DFT results

an adlayer of C2H4 on Ir(111), 1.03 nm² cell / rev-vdW-DF2 (remark: a forced packing, past saturation) / average binding energy per adsorbate at 7.8 per nm², with negative meaning bound: -0.64 eV
an adlayer of NH3 on Al/Ir-terminated IrAl(110), 1.02 nm² cell / rev-vdW-DF2 (remark: not checked against measurements; at best metastable in rev-vdW-DF2) / average binding energy per adsorbate at 7.8 per nm², with negative meaning bound: -0.37 eV
Rh(111) slab with a CH3 adsorbate layer, in-plane cell area 1.01 nm² / r²SCAN+rVV10//rev-vdW-DF2 (remark: at best metastable in rev-vdW-DF2; a forced packing, past saturation; the slab's lower magnetic state isn't used) / average binding energy per adsorbate at 12.9 per nm², with negative meaning bound: -1.02 eV
an adlayer of CH3 on Si-terminated Mo5Si3(110), 1.01 nm² cell / r²SCAN+rVV10//rev-vdW-DF2 (remark: not checked against measurements; the surface itself rearranges; at best metastable in rev-vdW-DF2; a forced packing, past saturation) / average binding energy per adsorbate at 13.9 per nm², with negative meaning bound: -1.03 eV
adsorption layer of C6H6 on the (10-11) facet of hexagonal MoSi2 with silicon termination, in-plane cell area 1.07 nm² / r²SCAN+rVV10//rev-vdW-DF2 (remark: not checked against measurements; the surface itself rearranges; at best metastable in rev-vdW-DF2; a forced packing, past saturation) / average binding energy per adsorbate at 3.7 per nm², with negative meaning bound: 0.45 eV
AlCl(ads) on θ-phase CuAl2(001), Al termination, in-plane cell area 1.46 nm² / rev-vdW-DF2 (remark: not checked against measurements) / average binding energy per adsorbate at 0.7 per nm², with negative meaning bound: -1.69 eV / average binding energy per adsorbate at 2.7 per nm², with negative meaning bound: -1.92 eV / average binding energy per adsorbate at 4.1 per nm², with negative meaning bound: -1.90 eV / average binding energy per adsorbate at 8.2 per nm², with negative meaning bound: -1.92 eV / average binding energy per adsorbate at 8.9 per nm², with negative meaning bound: -1.82 eV / average binding energy per adsorbate at 9.6 per nm², with negative meaning bound: -1.76 eV
Ru(10-15) slab with a NH3 adsorbate layer, in-plane cell area 1.35 nm² / r²SCAN+rVV10//rev-vdW-DF2 (remark: at best metastable in rev-vdW-DF2; the program warned about an electronic state) / average binding energy per adsorbate at 8.9 per nm², with negative meaning bound: -0.73 eV
Si-terminated C49-TiSi2(021) (unit cell with a < c < b) with an adsorbed layer of NO, in-plane cell area 1.36 nm² / optB88-vdW//rev-vdW-DF2 (remark: not checked against measurements; at best metastable in rev-vdW-DF2) / average binding energy per adsorbate at 3.7 per nm², with negative meaning bound: -2.73 eV